First-principles data

Q: What does r2SCAN+rVV10 give for the (110) surface of non-polar orthorhombic (Pbcn) ZrO2 (with water at a chemical potential of -1.5 eV from a free molecule's energy at 0 K, lowest termination found) (remark: not checked against measurements; the Pbcn crystal isn't quite a minimum)?
A: The water coverage is 5.1 H2O per nm².